Sn$_6$AsTe$_3$S$_2$ in C2/m
functional: r²SCAN+rVV10
⟨V$_{Bader}$⟩(Sn): 23.6 Å^3
⟨V$_{Bader}$⟩(As): 27.4 Å^3
⟨V$_{Bader}$⟩(Te): 35.5 Å^3
⟨V$_{Bader}$⟩(S): 26.6 Å^3

LaFeCoAs2 in I-4m2
functional: r²SCAN
⟨V$_{Bader}$⟩(La): 22.3 Å^3
⟨V$_{Bader}$⟩(Fe): 12.4 Å^3
⟨V$_{Bader}$⟩(Co): 13.0 Å^3
⟨V$_{Bader}$⟩(As): 21.9 Å^3

YPtSi$_2$ in Immm
functional: r²SCAN
⟨V$_{Bader}$⟩(Y): 14.8 Å^3
⟨V$_{Bader}$⟩(Pt): 24.4 Å^3
⟨V$_{Bader}$⟩(Si): 16.4 Å^3

La2Au4GaSi3 in P-4m2
functional: r²SCAN
⟨V$_{Bader}$⟩(La): 21.5 Å^3
⟨V$_{Bader}$⟩(Au): 23.6 Å^3
⟨V$_{Bader}$⟩(Ga): 14.9 Å^3
⟨V$_{Bader}$⟩(Si): 15.6 Å^3

Ba$_2$Rh$_2$Cu in Immm
functional: r²SCAN
⟨V$_{Bader}$⟩(Ba): 26.0 Å^3
⟨V$_{Bader}$⟩(Rh): 24.4 Å^3
⟨V$_{Bader}$⟩(Cu): 18.5 Å^3

Zr$_4$MnZn$_3$ in P4/mmm
functional: r²SCAN
⟨V$_{Bader}$⟩(Zr): 16.9 Å^3
⟨V$_{Bader}$⟩(Mn): 20.3 Å^3
⟨V$_{Bader}$⟩(Zn): 20.0 Å^3

SrAgAu10 in Pmmm
functional: r²SCAN
⟨V$_{Bader}$⟩(Sr): 18.9 Å^3
⟨V$_{Bader}$⟩(Ag): 21.5 Å^3
⟨V$_{Bader}$⟩(Au): 20.6 Å^3

MgGeWO$_6$ in P$\bar{3}$1c
functional: r²SCAN
⟨V$_{Bader}$⟩(Mg): 5.1 Å^3
⟨V$_{Bader}$⟩(Ge): 5.9 Å^3
⟨V$_{Bader}$⟩(W): 8.5 Å^3
⟨V$_{Bader}$⟩(O): 12.9 Å^3

Ge5Te4Se in C2/m
functional: r²SCAN+rVV10
⟨V$_{Bader}$⟩(Ge): 19.6 Å^3
⟨V$_{Bader}$⟩(Te): 31.8 Å^3
⟨V$_{Bader}$⟩(Se): 27.2 Å^3

La$_2$PdCu$_3$Sn$_4$ in P$\bar{4}$m2
functional: r²SCAN
⟨V$_{Bader}$⟩(La): 23.5 Å^3
⟨V$_{Bader}$⟩(Pd): 21.7 Å^3
⟨V$_{Bader}$⟩(Cu): 17.1 Å^3
⟨V$_{Bader}$⟩(Sn): 24.5 Å^3

KHg$_2$(SO$_3$)Cl$_3$ in Cmc2$_1$
functional: r²SCAN+rVV10
⟨V$_{Bader}$⟩(K): 19.8 Å^3
⟨V$_{Bader}$⟩(Hg): 23.3 Å^3
⟨V$_{Bader}$⟩(S): 6.7 Å^3
⟨V$_{Bader}$⟩(Cl): 29.3 Å^3
⟨V$_{Bader}$⟩(O): 16.6 Å^3

Sc$_6$Ir$_5$Al in Immm
functional: r²SCAN
⟨V$_{Bader}$⟩(Sc): 9.8 Å^3
⟨V$_{Bader}$⟩(Ir): 25.5 Å^3
⟨V$_{Bader}$⟩(Al): 17.1 Å^3

YZr$_9$O$_{20}$ in P1
functional: r²SCAN
⟨V$_{Bader}$⟩(Y): 11.6 Å^3
⟨V$_{Bader}$⟩(Zr): 10.0 Å^3
⟨V$_{Bader}$⟩(O): 12.3 Å^3

Tl$_3$YSc$_2$Se$_6$ in C2/m
functional: r²SCAN+rVV10
⟨V$_{Bader}$⟩(Tl): 29.4 Å^3
⟨V$_{Bader}$⟩(Y): 15.1 Å^3
⟨V$_{Bader}$⟩(Sc): 11.0 Å^3
⟨V$_{Bader}$⟩(Se): 32.3 Å^3

C$_{22}$H$_{12}$N$_4$ in P$\bar{1}$
functional: r²SCAN+rVV10
⟨V$_{Bader}$⟩(C): 10.3 Å^3
⟨V$_{Bader}$⟩(H): 6.3 Å^3
⟨V$_{Bader}$⟩(N): 22.0 Å^3

Ba$_2$Pt$_4$GaSn$_3$ in P$\bar{4}$m2
functional: r²SCAN
⟨V$_{Bader}$⟩(Ba): 25.1 Å^3
⟨V$_{Bader}$⟩(Pt): 26.6 Å^3
⟨V$_{Bader}$⟩(Ga): 16.9 Å^3
⟨V$_{Bader}$⟩(Sn): 20.7 Å^3

Sc$_3$Ag$_2$Ga$_4$ in C2/m
functional: r²SCAN
⟨V$_{Bader}$⟩(Sc): 12.0 Å^3
⟨V$_{Bader}$⟩(Ag): 23.4 Å^3
⟨V$_{Bader}$⟩(Ga): 20.3 Å^3

N$_2$H$_7$I in Pbcn
functional: r²SCAN+rVV10
⟨V$_{Bader}$⟩(N): 18.3 Å^3
⟨V$_{Bader}$⟩(H): 3.7 Å^3
⟨V$_{Bader}$⟩(I): 57.9 Å^3

Be$_2$BrCl$_3$ in Cm
functional: r²SCAN+rVV10
⟨V$_{Bader}$⟩(Be): 1.9 Å^3
⟨V$_{Bader}$⟩(Br): 37.5 Å^3
⟨V$_{Bader}$⟩(Cl): 32.2 Å^3

YPd$_3$Al$_2$ in P6/mmm
functional: r²SCAN
⟨V$_{Bader}$⟩(Y): 16.4 Å^3
⟨V$_{Bader}$⟩(Pd): 24.0 Å^3
⟨V$_{Bader}$⟩(Al): 8.0 Å^3

C$_6$H$_4$O$_2$NBr in P$\bar{1}$
functional: r²SCAN+rVV10
⟨V$_{Bader}$⟩(C): 10.2 Å^3
⟨V$_{Bader}$⟩(H): 5.7 Å^3
⟨V$_{Bader}$⟩(O): 15.9 Å^3
⟨V$_{Bader}$⟩(N): 7.0 Å^3
⟨V$_{Bader}$⟩(Br): 34.5 Å^3

CaVF$_6$ in P$\bar{1}$
functional: r²SCAN+U
⟨V$_{Bader}$⟩(Ca): 12.1 Å^3
⟨V$_{Bader}$⟩(V): 6.4 Å^3
⟨V$_{Bader}$⟩(F): 16.4 Å^3

K$_3$PaSe$_4$ in Cmmm
functional: r²SCAN+rVV10
⟨V$_{Bader}$⟩(K): 21.9 Å^3
⟨V$_{Bader}$⟩(Pa): 20.7 Å^3
⟨V$_{Bader}$⟩(Se): 41.4 Å^3

Au$_4$Sb$_2$Te$_3$ in C2/m
functional: r²SCAN+rVV10
⟨V$_{Bader}$⟩(Au): 22.9 Å^3
⟨V$_{Bader}$⟩(Sb): 22.8 Å^3
⟨V$_{Bader}$⟩(Te): 26.5 Å^3

LaGdCu2O2Te2 in P4mm
functional: r²SCAN
⟨V$_{Bader}$⟩(La): 19.6 Å^3
⟨V$_{Bader}$⟩(Gd): 16.4 Å^3
⟨V$_{Bader}$⟩(Cu): 14.5 Å^3
⟨V$_{Bader}$⟩(O): 13.3 Å^3
⟨V$_{Bader}$⟩(Te): 33.0 Å^3

Sc$_2$RuPt in Fm$\bar{3}$m
functional: r²SCAN
⟨V$_{Bader}$⟩(Sc): 9.8 Å^3
⟨V$_{Bader}$⟩(Ru): 22.1 Å^3
⟨V$_{Bader}$⟩(Pt): 25.3 Å^3

Tl$_3$Sc$_3$ZrTe$_8$ in R$\bar{3}$m
functional: r²SCAN+rVV10
⟨V$_{Bader}$⟩(Tl): 31.3 Å^3
⟨V$_{Bader}$⟩(Sc): 11.9 Å^3
⟨V$_{Bader}$⟩(Zr): 15.4 Å^3
⟨V$_{Bader}$⟩(Te): 42.1 Å^3

PdAuGa$_3$ in Immm
functional: r²SCAN
⟨V$_{Bader}$⟩(Pd): 18.5 Å^3
⟨V$_{Bader}$⟩(Au): 22.3 Å^3
⟨V$_{Bader}$⟩(Ga): 14.7 Å^3

La$_3$P$_2$S in P$\bar{3}$m1
functional: r²SCAN+rVV10
⟨V$_{Bader}$⟩(La): 22.4 Å^3
⟨V$_{Bader}$⟩(P): 32.0 Å^3
⟨V$_{Bader}$⟩(S): 29.9 Å^3

Sr$_2$Eu$_2$SnF$_{10}$ in I4/mmm
functional: r²SCAN
⟨V$_{Bader}$⟩(Sr): 16.4 Å^3
⟨V$_{Bader}$⟩(Eu): 18.1 Å^3
⟨V$_{Bader}$⟩(Sn): 19.8 Å^3
⟨V$_{Bader}$⟩(F): 15.4 Å^3

BaPd(PO4)2 in R-3
functional: r²SCAN
⟨V$_{Bader}$⟩(Ba): 24.1 Å^3
⟨V$_{Bader}$⟩(Pd): 10.6 Å^3
⟨V$_{Bader}$⟩(P): 2.9 Å^3
⟨V$_{Bader}$⟩(O): 13.9 Å^3

Fe$_2$AlSi in P4/mmm
functional: r²SCAN
⟨V$_{Bader}$⟩(Fe): 13.6 Å^3
⟨V$_{Bader}$⟩(Al): 4.0 Å^3
⟨V$_{Bader}$⟩(Si): 11.6 Å^3